{"compound": "Fe1 La2 Li1 O6", "space_group": "R-3", "system": "pair: Fe Li", "method": "PET-OMATPES, in a cluster expansion on structures that the potential relaxed and DFT didn't", "fraction of antisite defects at 1000 K (ML potential cluster expansion) [%]": 0.0, "ordering energy ΔE_ord (CE trained on ML potential energies) [meV per atom]": 104}
{"compound": "Ga6 Pt7 Sc4", "space_group": "Im-3m", "system": "pair: Ga Pt", "method": "PET-MAD, in a cluster expansion on structures that the potential relaxed and DFT didn't", "fraction of antisite defects at 1000 K (ML potential cluster expansion) [%]": 0.0, "ordering energy ΔE_ord (CE trained on ML potential energies) [meV per atom]": 211}